{"compound": "In₂GaAl₂N₅", "space_group": "No. 119", "system": "Ga(Al)⁰, 50-atom cell, from the pure elements", "method": "WC", "remark": "doubtful: it includes the strain energy of another functional's geometry", "formation energy [eV]": 1.8}
{"compound": "YNb₂B₆(101̄0) surface", "space_group": "No. 191", "system": "9.4 Å film", "method": "DFT-PBEsol", "density of states within about 0.2 eV of the Fermi level [states/eV per atom]": 0.352}
{"compound": "LiBiF₄(001) surface", "space_group": "No. 88", "system": "11.2 Å film", "method": "DFT-r2SCAN", "electron affinity [eV]": 3.1}
{"compound": "La₂Cu₂O₅", "space_group": "No. 12", "method": "SevenNet-0 (machine-learned potential)", "bulk modulus [GPa]": 106}
{"compound": "Y₆Rh₅Pd", "space_group": "No. 65", "method": "HISS", "calculated band gap [eV]": 0.0}
{"compound": "Zr₃Nb₂MoN₆", "space_group": "No. 187", "method": "DFT-r2SCAN", "density of states within about 0.4 eV of the Fermi level [states/eV per atom]": 0.430}
{"compound": "Cd6SSe2Te3", "space_group": "Cm", "system": "Ga substituting for Cd (site 5 of 6), 1 in 18", "method": "DFT-HSE06", "calculated widest gap near the Fermi level [eV]": 0.740, "calculated gap between filled and empty levels [eV]": 0.000}
{"compound": "TaCu₂Zn₃(110) surface", "space_group": "No. 123", "system": "6.0 Å film", "method": "r²SCAN+SOC", "work function [eV]": 4.5}